| Crystal | Symmetry | Functional | Result |
|---|---|---|---|
| La1 Sn1 Ti1 | P4/nmm, No. 129 | r2SCAN meta-GGA | sizes of spin moments (with spin-orbit coupling, La) 0.26 μB; sizes of spin moments (with spin-orbit coupling, Ti) 1.00 μB; net spin moment (with spin-orbit coupling) 0.38 μB per formula unit |
| Fe1 Pt1 | I41/amd, No. 141 | r2SCAN meta-GGA | sizes of spin moments (with spin-orbit coupling, Fe) 3.27 μB; sizes of spin moments (with spin-orbit coupling, Pt) 0.45 μB; net spin moment (with spin-orbit coupling) 3.58 μB per formula unit |
| RbIn2PuBr6 | P1 | r2SCAN+rVV10 | sizes of spin moments (with spin-orbit coupling, Pu) 4.63 μB |
| Ir1 Mo1 Ta1 V1 | F-43m, No. 216 | r2SCAN meta-GGA | sizes of spin moments (with spin-orbit coupling, V) 0.76 μB; sizes of spin moments (with spin-orbit coupling, Mo) 0.20 μB; net spin moment (with spin-orbit coupling) 0.63 μB per formula unit |
| Ba2 H1 O6 Pu1 | P1, No. 1 | r2SCAN+U | sizes of spin moments (with spin-orbit coupling, Pu) 1.05 μB |
| Ce1 N2 Pa1 Te1 | I4mm, No. 107 | r2SCAN meta-GGA | sizes of spin moments (with spin-orbit coupling, Ce) 0.82 μB; net spin moment (with spin-orbit coupling) 0.97 μB per formula unit |
| AmSb5O12 | R-3m | r2SCAN meta-GGA | sizes of spin moments (with spin-orbit coupling, Am) 5.51 μB; net spin moment (with spin-orbit coupling) 5.82 μB per formula unit |
| Am1 Cs2 I6 In1 | Fm-3m, No. 225 | r2SCAN+rVV10 | sizes of spin moments (with spin-orbit coupling, Am) 6.13 μB |